ωB97M-V/SMD//B3LYP-D4 run on second transition state in the aqueous cleavage of the Ti-N bond of Ti(OOH)(OH)2-NHTi(OH)3 (a cluster model of titanium nitride in peroxide) by HF with H3O⁺, 3 further explicit waters, etchant at 1 mol/L, its parts already together, a path on which the metal first binds the new group; at this point: Ti-N breaks finished: Wiberg bond index of the Ti–N bond to the leaving group = 0.07, IAO partial charge of the central Ti = 1.54 e, intrinsic atomic orbital (IAO) charge of the departing nitrogen = -0.84 e
ωB97M-V/SMD//B3LYP-D4 run on aqueous Ti(OH)3-NHTi(OH)3, before any attack on the bond shown by the dash finished: Wiberg bond index of the Ti–N bond to the leaving group = 0.47, IAO partial charge of the central Ti = 1.41 e, intrinsic atomic orbital (IAO) charge of the departing nitrogen = -0.95 e, highest occupied molecular orbital (HOMO) energy = -11.114 eV, orbital energy of the possibly diffuse LUMO = 0.473 eV